First-principles data

- CsRbK2Cd4As4 (C2/m), +1.2% uniaxial strain along [001]: MACE-MPA-0 (machine-learned potential) lowest ω_opt(Γ) (< 0 if imaginary) 34.86 cm^-1
- BiOSe (No. 139): MACE-MPA-0 (machine-learned potential) formation energy per atom -0.89 eV/atom
- GaMgS4Sc (No. 74): DFT-r2SCAN hole conductivity effective mass (directional harmonic mean) 0.566 m0
- AlAu5Cd (No. 123): r2SCAN+SOC computed bandgap 0.00 eV
- Ge4PbS2SnTe4 (No. 8): sX-LDA (remark: doubtful: it includes the strain energy of another functional's geometry) alloy formation enthalpy from the P3m1 parent compounds SnGe2STe2 and PbGe2STe2 -1.727 meV atom⁻¹
- CuHfSc (No. 129): DFT (LDA) N(E) within ~0.2 eV of E_F 1.274 states/eV per atom
- N3Y2Zr (No. 164): DFT-r2SCAN atomic volume 13.6 A^3/atom
- Ge3LaPt (No. 107), uniaxial strain ∥ [001]: +3%: DFT-r2SCAN N(E) within ~0.2 eV of E_F 0.244 states/eV per atom, E_strain 6.452 meV atom⁻¹, tension-positive uniaxial stress 3.280 GPa
- Ge3S2Se2Sn (No. 160): DFT-PBEsol formation energy per atom -0.31 eV/atom
- Pd3Sn (No. 139): PBEsol+DMFT max. long-lived d moment (PM state) 0.017 μ_B, maximum equal-time d-shell moment 0.676 μ_B, QP mass enhancement 1.030
- LaTi2Si4 (I4/mmm), on the lattice of LaTi2Ga4: DFT-r2SCAN nearest-neighbor distance averaged over all atoms 2.692 Å, Si-site bond length averaged over the 11 nearest neighbours 2.932 Å
- VClBr3 (Pmn21), at 3 GPa: rVV10 N(E) within ~0.2 eV of E_F 0.848 states/eV per atom, spin polarisation near the Fermi level 100 %, largest on-site spin moment 0.932 μ_B